formula; case; method; remark; result
low-density amorphous InGaZnO4 (5.24 g/cm³); "O atom (bonded to 2 In and 1 Zn; 3.55 Å from the defect) at interstitial H (charge -1; as a hydroxyl; nearest metals Ga at 2.5 Å, Zn at 2.5 Å, In at 2.7 Å, Zn at 3.0 Å and In at 3.1 Å)"; DFT (r2SCAN); "such values missed their lab check; a learned potential made the glass; it may ionize in a larger cell; metals trap two of the electrons, and in HSE06 such forms are almost never as stable as charge +1; includes a lasting rearrangement of the glass"; "¹⁷O NMR quadrupolar coupling parameter C_Q 5.84 MHz; η (EFG) 0.55"
amorphous InGaZnO_x (In/Ga/Zn molar ratio 2/1/2); "O atom (bonded to 3 In and 1 Zn; 3.22 Å from the defect) at an O vacancy (charge +2; the missing O was bonded to 1 In and 2 Ga; nearest metals Ga at 2.6 Å, In at 2.7 Å, Ga at 2.8 Å, Zn at 3.3 Å and Ga at 3.3 Å)"; HSE06 on r2SCAN geometries; "such values missed their lab check; a learned potential made the glass"; ¹⁷O NMR quadrupolar coupling parameter C_Q 3.33 MHz